First-principles data

| formula | space group | case | functional | G₀W₀ mean hole effective mass mh* [m_e] |
|---|---|---|---|---|
| SrZn2P2 | P-3m1, No. 164 | - | G0W0@r2SCAN, with spin-orbit coupling where it matters, averaged at 300 K, over all directions | 0.44 |
| InAl3N4 | Cm | start: r²SCAN, carriers: holes | G0W0@r2SCAN, with spin-orbit coupling where it matters, averaged at 300 K, over all directions | 1.30 |
| Cd2Ge3O8 | P4_332, No. 212 | - | G0W0@r2SCAN, with spin-orbit coupling where it matters, averaged at 300 K, over all directions | 4.77 |
| Hf3SnO8 | P2 | - | G0W0@r2SCAN, with spin-orbit coupling where it matters, averaged at 300 K, over all directions | 3.12 |
| LaY3S6 | P2_1/m, No. 11 | - | G0W0@r2SCAN, with spin-orbit coupling where it matters, averaged at 300 K, over all directions | 0.705 |
| cubic LaGaO3 | - | - | G0W0@r2SCAN, with spin-orbit coupling where it matters, averaged at 300 K, over all directions | 1.42 |
| ZnGa2GeN4 | Pmn2_1, No. 31 | start: r²SCAN, carriers: holes | G0W0@r2SCAN, with spin-orbit coupling where it matters, averaged at 300 K, over all directions | 1.49 |
| CaF2 | Fm-3m, No. 225 | - | G0W0@r2SCAN, with spin-orbit coupling where it matters, averaged at 300 K, over all directions | 2.003 |
| Li2SrSnO4 | I-42m, No. 121 | - | G0W0@r2SCAN, with spin-orbit coupling where it matters, averaged at 300 K, over all directions | 3.083 |
| CaAg2SnS4 | I-42m, No. 121 | - | G0W0@r2SCAN, with spin-orbit coupling where it matters, averaged at 300 K, over all directions | 1.07 |
| RbTiTaO5 | Pnma, No. 62 | - | G0W0@r2SCAN, with spin-orbit coupling where it matters, averaged at 300 K, over all directions | 6.14 |
| CaZn2N2 | P-3m1 | - | G0W0@r2SCAN, with spin-orbit coupling where it matters, averaged at 300 K, over all directions | 0.814 |